Computed values

Compound & Symmetry & Method & Remark & Energy of mixing from IrSF and IrSeF in the R3m structure [meV/atom] \\
\hline
Ir₂SeSF₂ & Pm & DFT (LDA) & doubtful: it includes the strain energy of another functional's geometry & -0.400 \\